Calculated properties

DFT-r2SCAN gives CsAgCdO2 (space group C2/m) a ⟨d⟩ from the Ag site to its 4 NNs of 2.436 angstrom.
DFT-HSE06 gives KRbAg2ZrTe4 (space group P2) a ⟨d⟩ from the Ag site to its 4 NNs of 2.837 angstrom.
DFT-r2SCAN gives K2Ag2ThS4 (space group C2/m) a ⟨d⟩ from the Ag site to its 4 NNs of 2.615 angstrom.